Re3TcGa2Al2Si4 (P4mm, #99) | DFT (r2SCAN) | density ρ 9.87 g/cm3 | E_compound − E_competing phases -5 meV/atom | crystal binding energy relative to isolated atoms 5.51 eV atom⁻¹
CaBiO2Cl (I4mm, #107) | r2SCAN+rVV10 | density ρ 5.78 g/cm3 | E_compound − E_competing phases 19 meV/atom | crystal binding energy relative to isolated atoms 4.63 eV atom⁻¹
BaW24Al6B24 (P-42m) | DFT (r2SCAN) | density ρ 12.85 g/cm3 | E_compound − E_competing phases 22 meV/atom | crystal binding energy relative to isolated atoms 6.95 eV atom⁻¹ | N(EF) 0.27 per eV per atom
Li3Ag2AuGa6O12 (C2/m) | DFT (r2SCAN) | density ρ 6.97 g/cm3 | E_compound − E_competing phases 23 meV/atom | crystal binding energy relative to isolated atoms 4.50 eV atom⁻¹
Co2NbGa (Fm-3m) | DFT (r2SCAN) | density ρ 8.96 g/cm3 | E_compound − E_competing phases -107 meV/atom | crystal binding energy relative to isolated atoms 5.03 eV atom⁻¹ | N(EF) 0.20 per eV per atom
Hf7WC8 (Fm-3m) | DFT (r2SCAN) | density ρ 13.09 g/cm3 | E_compound − E_competing phases 24 meV/atom | crystal binding energy relative to isolated atoms 8.04 eV atom⁻¹ | N(EF) 0.20 per eV per atom
Sc5BiSb4 (P63/mmc, #194) | r2SCAN+rVV10 | density ρ 5.88 g/cm3 | E_compound − E_competing phases 7 meV/atom | crystal binding energy relative to isolated atoms 4.55 eV atom⁻¹ | N(EF) 0.18 per eV per atom
K2CuSiO4 (Pca21, #29) | DFT (r2SCAN) | density ρ 3.44 g/cm3 | E_compound − E_competing phases 66 meV/atom | crystal binding energy relative to isolated atoms 4.73 eV atom⁻¹
K2InNbO5 (Ima2, #46) | DFT (r2SCAN) | density ρ 4.17 g/cm3 | E_compound − E_competing phases 118 meV/atom | crystal binding energy relative to isolated atoms 4.98 eV atom⁻¹
BeP2 (C2/c, #15) | DFT (r2SCAN) | density ρ 2.49 g/cm3 | E_compound − E_competing phases -217 meV/atom | crystal binding energy relative to isolated atoms 3.92 eV atom⁻¹ [expt.: BeP2 (phase not stated): density = 2.49 g/cm³]
VMnSi4 (P6422, #181) | DFT (r2SCAN) | density ρ 5.13 g/cm3 | E_compound − E_competing phases 14 meV/atom | crystal binding energy relative to isolated atoms 4.76 eV atom⁻¹
Bi12ZnGa11O48 (Cmmm, #65) | hybrid DFT (HSE06) | density ρ 8.11 g/cm3 | E_compound − E_competing phases 152 meV/atom